{"compound": "tetragonal P4mm KNbO₃(001) slab between two TiN(001) contacts held at the same potential", "system": "16 cation planes thick, ending in NbO2 below and KO above, rock-salt TiN strained to fit the film, started as one domain, polarized away from the top interface", "method": "r²SCAN+rVV10", "remark": "not checked against measurements; the electrode is strained by up to 6.0%", "out-of-plane strain in the film's middle (relative to the bulk at the same in-plane lattice) [%]": -0.1}
{"compound": "a shorted capacitor of wurtzite Zn0.67Mg0.33O (0001) between N-ended HfN(111) electrodes", "system": "8 cation planes thick, ordered alloy with zigzag chains of the rarer cation, rock-salt HfN strained to fit the film, abrupt single-domain model", "method": "r²SCAN+rVV10", "remark": "not checked against measurements; an electrode reconstructed", "out-of-plane strain in the film's middle (relative to the bulk at the same in-plane lattice) [%]": -0.2}
{"compound": "tetragonal P4mm PbTiO₃(001) slab between two VN(001) contacts held at the same potential", "system": "16 cation planes thick, ending in TiO2 below and PbO above, rock-salt VN strained to fit the film, abrupt single-domain model, polarized away from the top interface", "method": "r²SCAN+rVV10", "remark": "not checked against measurements; the electrode is strained by up to 5.3%", "out-of-plane strain in the film's middle (relative to the bulk at the same in-plane lattice) [%]": -0.4}
{"compound": "tetragonal (P4mm) KNbO₃(001) sandwiched between short-circuited V(001) electrodes", "system": "17 cation planes thick, ending in KO, bcc V strained to fit the film, started as one domain, polarity named as it started", "method": "r²SCAN+rVV10", "remark": "not checked against measurements; the electrode is strained by up to 5.8%; the film split into two opposed domains, so its polarization and field are only means", "out-of-plane strain in the film's middle (relative to the bulk at the same in-plane lattice) [%]": -0.8}
{"compound": "tetragonal P4mm BaTiO₃(001) slab between two VN(001) contacts held at the same potential", "system": "16 cation planes thick, ending in TiO2 below and BaO above, rock-salt VN strained to fit the film, abrupt single-domain model, polarized away from the top interface", "method": "r²SCAN+rVV10", "remark": "not checked against measurements", "out-of-plane strain in the film's middle (relative to the bulk at the same in-plane lattice) [%]": 0.1, "mean out-of-plane polar cation-anion offset in the bulk [Å]": 0.14}